Simulation summary

WC run on NbMo(110) surface (Pm3̄m), 11.3 Å thick film finished: work function Φ = 4.16 eV
TM run on ZrTiCu(100) surface (P4/nmm), 7.6 Å thick film finished: work function Φ = 3.66 eV
DFT-LDA run on BaMg₂AuAg(100) surface (I4mm), 6.7 Å thick film finished: work function Φ = 2.76 eV
r2SCAN+SOC run on WTiSiGe₃(100) surface (C2), 6.3 Å thick film finished: work function Φ = 4.51 eV
HSE run on YTi₂Co₃(110) surface (P4/mmm), 6.3 Å thick film finished: work function Φ = 3.76 eV
DFT-LDA run on Au₂InSn, (112̄0)-oriented film, thickness ≈ 8 Å, indices referred to the ordered cell finished: work function Φ = 4.52 eV
HSE run on Co4Ga3Ge (P4/mmm), (110) surface, 8.0 Å film (remark: doubtful) finished: work function Φ = 4.28 eV
GGA-PBEsol run on BaRhPdSb₂, (100)-oriented film, approximately 9 Å thick, indexed in the ordered unit cell, with Ir on the outermost Rh sites finished: work function Φ = 3.87 eV
HSEsol run on MnAsS₄ (C2/m), atomically thin sheet, layer number N = 1 finished: work function Φ = 5.73 eV
r²SCAN run on MoRu₆(001) surface (C2/m), 11.9 Å thick film finished: work function Φ = 4.23 eV
optB86b-vdW run on Hf₂AlN MAX phase(112̄0) surface, 7.9 Å thick film finished: work function Φ = 3.56 eV
GGA-PBEsol run on Ta₅Mo₄Pt(110) surface (P4/mmm), 9.1 Å thick film finished: work function Φ = 4.68 eV
HSE06+D3(BJ) run on Ti2Sn3SSe9 (Cm), sheet, 1 layer (remark: doubtful) finished: work function Φ = 6.07 eV
PBEsol+SOC run on PtNi3 (I4/mmm), (100) surface, 3.6 Å film finished: work function Φ = 5.30 eV
r2SCAN+SOC run on Mg₃Rh₂Zn₄(100) surface (C2/m), 8.3 Å thick film finished: work function Φ = 3.78 eV
DFT-LDA run on ZrVS₂Se₂ (P2/m), atomically thin sheet, layer number N = 1 finished: work function Φ = 5.79 eV
r²SCAN run on Cu₃Si (tricopper silicide), (0001)-oriented film, ~8 Å thick, outermost Cu replaced by Au (remark: doubtful) finished: work function Φ = 5.02 eV
rVV10 run on Hf₄NbS₁₀ (C2/m), atomically thin sheet, layer number N = 1 finished: work function Φ = 5.55 eV
TASK run on HfRuGa(101̄0) surface (P6̄2m), 18.2 Å thick film finished: work function Φ = 4.09 eV
r2SCAN+SOC run on Ti₂PtCuAl₂(112̄0) surface (P6̄m2), 8.7 Å thick film finished: work function Φ = 4.72 eV
WC run on PdNi(001) surface (C2/m), 13.0 Å thick film finished: work function Φ = 4.95 eV
r2SCAN+rVV10 run on Sc2AsTe (R-3m), (11-20) surface, 13.8 Å film finished: work function Φ = 3.55 eV
DFT-LDA run on Mg₈PdAu₂(001) surface (Immm), 18.7 Å thick film finished: work function Φ = 4.05 eV
HSE run on ScAuZnAl, (110)-oriented film, slab thickness of about 9 Å finished: work function Φ = 4.18 eV